Calculated properties

the Mo(110)/LaAlO3(10−14) (rhombohedral perovskite type) interface was studied in r²SCAN+rVV10 (remark: this method failed a lab check: a work of adhesion's change between two substrates), where its ideal work of separation (W_sep) equals 1.89 J m⁻², its work of adhesion Wad (at most 2γ_metal) equals 1.89 J m⁻² and its Young's contact angle equals 116 deg.
Within r²SCAN+rVV10, a hexagonal WC(10-10)/D03 LaMg3(110) junction is found to have a separation work of 3.20 J m⁻², a smallest cross-interface atomic separation of 2.16 angstrom and a contact potential of 1.72 eV.
Within r²SCAN+rVV10, a monoclinic Cu2SnS3(010)/cubic AlP(110) junction is found to have a separation work of 1.92 J m⁻², a smallest cross-interface atomic separation of 2.25 angstrom and a potential step due to the interface dipole of 0.326 eV.
F-43m InAs(110) on P42/nmc HfO2(100), fit 3 was studied in r²SCAN+rVV10, where its separation work equals 0.545 J m⁻², its smallest cross-interface atomic separation equals 2.18 angstrom and its potential step due to the interface dipole equals 0.878 eV.
a tetragonal ZrH2(101)/NaCl-type NdTe(100) junction was studied in r²SCAN+rVV10, where its separation work equals 1.07 J m⁻², its smallest cross-interface atomic separation equals 2.32 angstrom and its contact potential equals 0.642 eV.
Within r²SCAN+rVV10, a cubic ZrMo2(111)/fcc Cu(111) junction, coincidence cell 2 is found to have a separation work of 4.01 J m⁻², a smallest cross-interface atomic separation of 2.53 angstrom and a contact potential of -0.147 eV.
a face-centered cubic Pd(100)/hexagonal Si3N4(10-10) junction was studied in r²SCAN+rVV10 (remark: this method failed a lab check: work of separation), where its separation work equals 2.68 J m⁻².
Within r²SCAN+rVV10, a monoclinic PbTi3O7(101)/rhombohedral RbHoS2(11-20) junction is found to have a separation work of 0.833 J m⁻², a smallest cross-interface atomic separation of 2.23 angstrom and a potential step due to the interface dipole of 0.774 eV.
Within r²SCAN+rVV10, a tetragonal Nb5Te4(110)/orthorhombic GeSe(100) junction (remark: this method failed a lab check: work of separation) is found to have a separation work of 0.404 J m⁻².
Within r²SCAN+rVV10, a cubic SrTiO3(110)/monoclinic Cu2SnS3(010) junction is found to have a separation work of 1.16 J m⁻², a smallest cross-interface atomic separation of 2.14 angstrom and a potential step due to the interface dipole of -0.824 eV.
Within r²SCAN+rVV10, Ag(001) on Al-ended Ta2AlC(0001) (211 MAX structure) is found to have an ideal work of separation (W_sep) of 2.59 J m⁻², a work of adhesion Wad (at most 2γ_metal) of 2.59 J m⁻², a Young's contact angle of 0 deg and an interfacial spacing d of 2.06 angstrom.
the K(110)/Ti2N(110) (anti-rutile type) interface was studied in r²SCAN+rVV10, where its ideal work of separation (W_sep) equals 0.980 J m⁻², its work of adhesion Wad (at most 2γ_metal) equals 0.265 J m⁻², its Young's contact angle equals 0 deg and its interfacial spacing d equals 2.30 angstrom.
Within r²SCAN+rVV10, a monoclinic YTaO4(001)/orthorhombic perovskite NaMgF3(010) junction is found to have a separation work of 1.57 J m⁻², a smallest cross-interface atomic separation of 2.02 angstrom and a potential step due to the interface dipole of 0.0660 eV.
a tetragonal Ag2BaGeS4(001)/tetragonal SrO2(001) junction was studied in r²SCAN+rVV10, where its separation work equals 0.437 J m⁻², its smallest cross-interface atomic separation equals 2.58 angstrom and its potential step due to the interface dipole equals 0.735 eV.
Within r²SCAN+rVV10, an orthorhombic GdScO3(100)/half-Heusler DyNiSb(110) junction is found to have a separation work of 1.29 J m⁻², a smallest cross-interface atomic separation of 1.94 angstrom and a potential step due to the interface dipole of -1.00 eV.
Within r²SCAN+rVV10, an α-W(110)/polar orthorhombic ZrO2(110) junction, coincidence cell 2 (remark: this method failed a lab check: work of separation) is found to have a separation work of 2.14 J m⁻².
Within r²SCAN+rVV10, P-3m1 Nd2O2Se(0001) on F-43m InP(111)B is found to have a separation work of 0.991 J m⁻², a smallest cross-interface atomic separation of 2.01 angstrom and a potential step due to the interface dipole of -0.101 eV.
a cubic LaAlO3(100)/cubic RbI(100) junction was studied in r²SCAN+rVV10, where its separation work equals 0.460 J m⁻², its smallest cross-interface atomic separation equals 2.52 angstrom and its potential step due to the interface dipole equals 0.665 eV.
Within r²SCAN+rVV10, a cubic YH2(111)/CaF2-type NiSi2(111) junction, coincidence cell 2 is found to have a separation work of 1.91 J m⁻², a smallest cross-interface atomic separation of 2.73 angstrom and a contact potential of -1.84 eV.
a monoclinic Ta2O5(100)/4H SiC(11-20) junction was studied in r²SCAN+rVV10, where its separation work equals 2.23 J m⁻², its smallest cross-interface atomic separation equals 1.71 angstrom and its potential step due to the interface dipole equals 0.134 eV.
C2/m In2Ge2O7(110) on R-3m NaYS2(0001) was studied in r²SCAN+rVV10, where its separation work equals 0.494 J m⁻², its smallest cross-interface atomic separation equals 2.21 angstrom and its potential step due to the interface dipole equals 1.87 eV.
Within r²SCAN+rVV10, Pm-3m SrMg(100) on Pbam Ti9Se2(010) is found to have a separation work of 1.73 J m⁻², a smallest cross-interface atomic separation of 2.69 angstrom and a contact potential of -0.557 eV.
Within r²SCAN+rVV10, a hexagonal GaS(0001)/cubic PbTe(100) junction, coincidence cell 2 is found to have a separation work of 0.283 J m⁻², a smallest cross-interface atomic separation of 3.75 angstrom and a potential step due to the interface dipole of 0.0202 eV.
an orthorhombic GeF2(011)/zinc-blende AgI(110) junction was studied in r²SCAN+rVV10, where its separation work equals 0.169 J m⁻², its smallest cross-interface atomic separation equals 2.61 angstrom and its potential step due to the interface dipole equals -0.470 eV.